Simulation summary

| formula | system | functional | remark | lowest resonant phonon-scattering frequency (sharp or broad, from the scattering phase shifts) [THz] |
|---|---|---|---|---|
| wurtzite AlN | magnesium interstitial (Mg_i), in the q = +2 charge state | PBEsol (partly with r²SCAN force constants) + T-matrix | not checked against measurements; the defect's scattering is probably a little low; a charged defect's resonance can depend on the cell's size | 5.5 |